DFT results

InGaZnO₄ with an amorphous structure, H atom (neighbours Zn at 1.66 Å (which has 4 O); nearest O at 1.96 and 2.36 Å) with the most spin in its sphere at interstitial H (charge 0; as H on metal; nearest metals Zn at 1.7 Å, Ga at 2.4 Å, In at 2.7 Å, Zn at 2.8 Å and Ga at 2.9 Å) by r2SCAN meta-GGA (remark: a learned potential made the glass; the structure isn't a minimum in HSE06; this form is never the stable one in HSE06) -> isotropic hyperfine constant A_iso of ¹H 803 MHz, ¹H hyperfine interaction along the principal axis of weakest coupling 801 MHz, principal ¹H hyperfine coupling constant of intermediate magnitude 802 MHz, ¹H HFCC (largest-magnitude principal component) 805 MHz